Ca4PdAu (P4/mmm) by r2SCAN meta-GGA -> closest Ca–Pd contact distance 3.06 Å, closest Ca–Au contact distance 3.09 Å
MgAg2 (Cmcm, orthorhombic) by r2SCAN meta-GGA -> 4d orbital population per Ag atom (occupied states) 9.9, normalized first moment of the occupied Ag 4d projected density of states about E_F -5.12 eV